We ran r²SCAN on a Cu$_{2}$Ga$_{8}$Sr(001) slab (space group I4/mmm) and found that its work function is 2.76 eV.
When a N$_{4}$RhSc$_{6}$(114) slab (space group I4/mmm) is calculated with r²SCAN, the work function is 2.67 eV.
When a NdPdSb$_{2}$(103) slab (space group P4/nmm) is calculated with r²SCAN, the work function is 4.09 eV.
We ran r²SCAN on the (010) surface of RuSb2S (space group P21/c) and found that its work function is 4.49 eV.
We ran r²SCAN on the (11-21) surface of CrB2 (space group P63/mmc) (no spin) and found that its work function is 4.16 eV. Experimentally, CrB2 (P6/mmm) has a work function of 3.36 eV (thermionic constant term, thermionic emission).
We ran r²SCAN+rVV10 on an AsP$_{2}$Ru$_{3}$Ti$_{3}$(111) slab (space group Pnma) and found that its work function is 4.19 eV.
When an AlGa$_{2}$Pd$_{2}$(01$\bar{1}$1) slab (space group P$\bar{3}$m1) is calculated with r²SCAN, the work function is 4.49 eV.
When the (101) surface of Mg5PdSi (space group P4/mmm) is calculated with r²SCAN, the work function is 3.36 eV.
When an AlSiTa(151) slab (space group Cmcm) is calculated with r²SCAN, the work function is 4.39 eV.
When a MoSiV$_{2}$(221) slab (space group P4$_{2}$/mmc) is calculated with r²SCAN, the work function is 4.10 eV.
When an indium monotelluride-II(210) slab is calculated with r²SCAN+rVV10, the work function is 4.43 eV.
When the (113) surface of TiAl7 (space group P4/mmm) is calculated with r²SCAN, the work function is 4.26 eV.